DFT results

TiCo4Ag3 (I4/mmm) | PBEsol (remark: doubtful) | electronic density of states near the Fermi level (within about 0.2 eV): 1.175 states/eV per atom | spin polarization near the Fermi level: -67.27 % | G_H: 65.03 GPa | aggregate Young's modulus Y (VRH): 172.4 GPa | elastic constant C11: 228.3 GPa | elastic constant C12: 154.9 GPa
MnCo4Ga3 (R-3m) | HSE06 (remark: doubtful: the run may have ended in a false, metastable or unconverged electronic or spin state) | electronic density of states near the Fermi level (within about 0.2 eV): 0.369 states/eV per atom | spin polarization near the Fermi level: -41.50 % | max. atomic spin moment m_s: 4.009 Bohr magnetons
Nb4AsP3 (C2), +1.5% biaxial strain in the (001) plane, other dimensions held | HSE12s | electronic density of states near the Fermi level (within about 0.2 eV): 0.090 states/eV per atom | energy difference ΔE with respect to the unstrained lattice: 10.98 meV per atom | average in-plane normal stress (+ tensile, − compressive): 7.045 GPa
BaPdZn2Ga (Imm2), at 2 GPa | r²SCAN+SOC | electronic density of states near the Fermi level (within about 0.2 eV): 0.444 states/eV per atom
EuVNiAs2 (I-4m2) | HSE06 | electronic density of states near the Fermi level (within about 0.2 eV): 0.200 states/eV per atom | spin polarization near the Fermi level: 28.59 % | max. atomic spin moment m_s: 6.669 Bohr magnetons
YZr2Ni2 (I4/mmm) | PBEsol | electronic density of states near the Fermi level (within about 0.2 eV): 0.865 states/eV per atom | G_H: 37.71 GPa | aggregate Young's modulus Y (VRH): 101.3 GPa | elastic constant C11: 166.8 GPa | elastic constant C12: 69.22 GPa | elastic constant C13: 91.50 GPa
ZnSb2 (I4122), on the lattice of CdSb2 | TM | electronic density of states near the Fermi level (within about 0.2 eV): 0.163 states/eV per atom
CoPdNi2 (R3m) | rMS-RPBEl | electronic density of states near the Fermi level (within about 0.2 eV): 1.098 states/eV per atom | mean Fermi speed: 3.189 10⁵ m/s | spin polarization near the Fermi level: -68.25 % | max. atomic spin moment m_s: 1.962 Bohr magnetons
CdHgSe2 (P4/mmm) | HSEsol | electronic density of states near the Fermi level (within about 0.2 eV): 0.245 states/eV per atom | mean Fermi speed: 5.791 10⁵ m/s
Y2Si (I4/mcm) | r²SCAN+rVV10+SOC | electronic density of states near the Fermi level (within about 0.2 eV): 1.407 states/eV per atom
Zr4CuAg (P4/mmm), on the lattice of Zr4AuAg | PBEsol | electronic density of states near the Fermi level (within about 0.2 eV): 0.713 states/eV per atom | Drude plasma energy ħω_p averaged over directions: 3.163 eV | ab-plane unscreened plasma frequency: 3.272 eV | c-axis Drude plasma frequency: 2.935 eV | direction-averaged ρλ: 18.53 10⁻¹⁶ Ω m² | basal-plane ρλ: 16.23 10⁻¹⁶ Ω m²
BaIrSiO6 (P312) | mBEEF | electronic density of states near the Fermi level (within about 0.2 eV): 0.343 states/eV per atom | spin polarization near the Fermi level: 40.51 % | max. atomic spin moment m_s: 1.332 Bohr magnetons
WGa2 (R-3m) | r²SCAN | electronic density of states near the Fermi level (within about 0.2 eV): 0.588 states/eV per atom
Co2AgAl3 (P4/mmm) | LDA | electronic density of states near the Fermi level (within about 0.2 eV): 0.498 states/eV per atom
HfSe (P-6m2) | HSE06 | electronic density of states near the Fermi level (within about 0.2 eV): 0.059 states/eV per atom
ordered Ga0.25In0.75As (P-3m1) | PBEsol | electronic density of states near the Fermi level (within about 0.2 eV): 0.413 states/eV per atom